Simulation summary

HSE06 on r2SCAN geometries gives a Ga atom (bonded to 4 O; 3.61 Å from the defect) at an O vacancy holding one H (charge -1; as H on metal; the missing O was bonded to 3 In and 1 Ga; nearest metals In at 1.6 Å, In at 1.8 Å, In at 2.2 Å, Zn at 3.5 Å and Ga at 3.6 Å) in non-crystalline InGaZnO4 (remark: such values missed their lab check; a learned potential made the glass; metals trap two of the electrons, and in HSE06 such forms are almost never as stable as charge +1) a ⁷¹Ga C_Q of -12.7 MHz.

r2SCAN-D4//ωB97X-D3(BJ) predicts that the gas-phase dissociative ionization e⁻ + TeO2F2 → TeO2F⁺ (rearranged) + F + 2 e⁻ (remark: not checked against measurements) has a minimum energy thermochemically required for the reaction at 0 K of 13.39 eV.

r2SCAN-D4/SMD//B3LYP-D4 predicts that Si–O bond cleavage in SiF3-OB(OH)2 (a borosilicate glass cluster model) by HF2⁻ in aqueous solution (3 extra explicit H2O, [etchant] = 1 M, second alternative to the lowest path found, associative) (remark: this method missed its lab check; rough, as a constrained structure stands in for a saddle) has a largest free energy barrier at 25 °C measured from the reactants or any preceding minimum of 22.0 kJ mol⁻¹.

r2SCAN meta-GGA predicts that NiSi (Pnma) (MnP-type structure, axes b < a < c, in tension along [011], other stresses relaxed) has a bond length d of the most stretched Ni–Ni pair at a tensile strain of 0% of 2.686 Å, a bond length d of the most stretched Ni–Ni pair at a tensile strain of 1% of 2.722 Å, a bond length d of the most stretched Ni–Ni pair at a tensile strain of 2.5% of 2.777 Å, a bond length d of the most stretched Ni–Ni pair at a tensile strain of 5% of 2.890 Å, a bond length d of the most stretched Ni–Ni pair at a tensile strain of 6.2% of 2.956 Å and a bond length d of the most stretched Ni–Ni pair at a tensile strain of 7.5% of 3.035 Å.